## normal-density amorphous SiO2 generated by bond switching, reaction Si-O + H2 → Si-H + H-O of one molecule with one Si-O bond, representative scissile bond of 1.62 Å, attacked Si center 4-fold coordinated by O, departing O 2-fold by Si with a bond angle of 127°
transition-state theory on r2SCAN+rVV10 results
remark: not checked against measurements; the glass is a bond-switching model; no tunnelling or back reaction
decadic logarithm of the kinetic prefactor in s⁻¹ with the zero-point vibrational term at 25 °C: 10.5
log₁₀ k (k in s⁻¹, from the reactant complex, 400 °C): -9.5
reaction rate per bond at 400 °C in equilibrium with a gas reservoir at 1 bar (log10 of the value in s⁻¹): -14.1
decadic logarithm of the kinetic prefactor in s⁻¹ with the zero-point vibrational term at 400 °C: 10.5
log₁₀ k (k in s⁻¹, from the reactant complex, 900 °C): -1.1
reaction rate per bond at 900 °C in equilibrium with a gas reservoir at 1 bar (log10 of the value in s⁻¹): -5.3

## amorphous SiOCN (hydrogen content 11 at.%, cell composition Si40O40N18C10H14), reaction Si-C + HBr → Si-Br + H-C of one molecule with one Si-C bond, at a typical Si–C linkage of 1.84 Å, target Si bonded to 1 O and 3 C, leaving C to 2 H and 2 Si, with Si–C–X angles of 105°, 109° and 114°
transition-state theory on r2SCAN+rVV10 results
remark: not checked against measurements; the glass is a bond-switching model; the highest of 2 saddles; a higher saddle may lie on the way; no tunnelling or back reaction
decadic logarithm of the kinetic prefactor in s⁻¹ with the zero-point vibrational term at 25 °C: 10.6
log₁₀ k (k in s⁻¹, from the reactant complex, 400 °C): -11.3
reaction rate per bond at 400 °C in equilibrium with a gas reservoir at 1 bar (log10 of the value in s⁻¹): -13.9
decadic logarithm of the kinetic prefactor in s⁻¹ with the zero-point vibrational term at 400 °C: 11.3
log₁₀ k (k in s⁻¹, from the reactant complex, 900 °C): -1.5
reaction rate per bond at 900 °C in equilibrium with a gas reservoir at 1 bar (log10 of the value in s⁻¹): -5.7